## rhombohedral RbNa3SnO3 (space group #148)
r²SCAN results
volume: 22.6 Å³/atom

## TlNiCl3 (space group Pm-3m)
r²SCAN+U results
magnetic moment: 0.00 μB/atom

## cubic LuPt (space group #221)
r²SCAN results
magnetic moment: 0.00 μB/atom

## orthorhombic PdO2 (space group #58)
GGA-PBE results
calculated band gap: 0.21 eV